Computed values

DFT (PBEsol) predicts that the Ni2GaSi (10-2) surface (P2_1/m, No. 11) (NSP calculation) has a work function of 4.7 eV. DFT (r2SCAN) gives the SmPt3Ge (110) surface (P4mm, No. 99) a work function of 4.1 eV. DFT (r2SCAN) gives the (010) surface of Pt2PdSi (Cmcm) a work function of 5.2 eV. DFT (r2SCAN) predicts that the MnGe (11-23) surface (P6_3/mmc, No. 194) has a work function of 4.3 eV. r2SCAN+rVV10 predicts that the In2Ta3S6 (0001) surface (R32, No. 155) has a work function of 4.1 eV. DFT (r2SCAN) predicts that the Tb2Fe2NiSi5 (021) surface (Ibam, No. 72) has a work function of 4.1 eV. DFT (r2SCAN) predicts that the Lu2NiGe6 (001) surface (C2/m, No. 12) (NSP calculation) has a work function of 5.0 eV. DFT (r2SCAN) gives the (100) surface of NiS (P42/m) (no spin) a work function of 5.4 eV. DFT (r2SCAN) predicts that the (100) surface of Ti8C7 (P4332) has a work function of 4.0 eV. DFT (r2SCAN) predicts that the NiGe2 (211) surface (Fm-3m, No. 225) (NSP calculation) has a work function of 4.7 eV. DFT (r2SCAN) gives the (10-16) surface of HfTiN2 (P63/mmc) a work function of 3.4 eV. DFT (r2SCAN) gives the (311) surface of Fe3Co (P4/mmm) a work function of 4.2 eV. DFT (r2SCAN) predicts that the IrGa (100) surface (C2/m, No. 12) has a work function of 5.1 eV. DFT (r2SCAN) predicts that the ScVRu2 (211) surface (P4/mmm, No. 123) has a work function of 3.7 eV. r2SCAN+rVV10 gives the NaPtGa2 (010) surface (Cmcm, No. 63) a work function of 2.8 eV. DFT (r2SCAN) gives the FeGa5 (211) surface (I4/mcm, No. 140) a work function of 4.3 eV.